According to RPBE//rev-vdW-DF2, Hf$_{5}$Si$_{4}$ (P4$_{1}$2$_{1}$2, #92) (remark: not checked against measurements) has a Gibbs energy of formation, harmonic approximation, 200 °C of -0.759 eV/atom, a Gibbs energy of formation, harmonic approximation, 300 °C of -0.756 eV/atom and a Gibbs energy of formation, harmonic approximation, 400 °C of -0.753 eV/atom.